{"formula": "cubic Cd₄SnSiO₈", "sg": "F4̄3m", "xc": "DFT-r2SCAN", "remark": "without LO-TO splitting", "highest zone-center phonon frequency [cm⁻¹]": 767}
{"formula": "trigonal BaSrAg₂Zn₂", "sg": "P3̄m1", "xc": "DFT-r2SCAN", "volume [Å³ per atom]": 27.5}
{"formula": "tetragonal AlGe₂Sb", "sg": "I4̄2d", "xc": "CHGNet 0.3.0 (machine-learned potential)", "remark": "doubtful: it relaxed to a cell whose proportions differ from the given one's by over 8%; without LO-TO splitting", "highest zone-center phonon frequency [cm⁻¹]": 312}
{"formula": "rhombohedral LuAgSeTe", "sg": "R3̄m", "xc": "rMS-RPBEl", "theoretical smallest direct gap [eV]": 1.802}
{"formula": "Sn3ZrS7Te", "sg": "P3m1", "xc": "DFT (LDA)", "density of states within about 0.4 eV of the Fermi level [states/eV per atom]": 0.156}
{"formula": "tetragonal In₄P₂AsSb", "sg": "I4̄2m", "xc": "DFT-PBEsol", "theoretical band gap [eV]": 0.00}
{"formula": "monoclinic SnGeSi₆", "sg": "Pm", "case": "under +1.5% shear between [100] and [001]", "xc": "DFT-HSE06", "theoretical band gap [eV]": 0.44}
{"formula": "orthorhombic In₄AlPAs₄", "sg": "Imm2", "case": "uniaxially strained by +2% along [100]", "xc": "r2SCAN+D4", "theoretical smallest direct gap [eV]": 0.639}
{"formula": "BeCdGe2Bi4", "sg": "I-4", "case": "on the lattice of BeCdSn2Bi4", "xc": "DFT-r2SCAN", "remark": "without LO-TO splitting", "highest zone-center phonon frequency [cm⁻¹]": 340}
{"formula": "tetragonal SrMgO₂", "sg": "I4₁/amd", "xc": "SOGGA11", "formation energy [eV per atom]": -2.01}
{"formula": "tetragonal In₆As₅Sb", "sg": "P4̄m2", "xc": "GFN1-xTB (tight binding)", "remark": "without LO-TO splitting", "highest zone-center phonon frequency [cm⁻¹]": 236}
{"formula": "monoclinic BaSrY₂Se₆", "sg": "Cm", "xc": "DFT-r2SCAN", "mean electron effective mass [electron masses]": 1.50}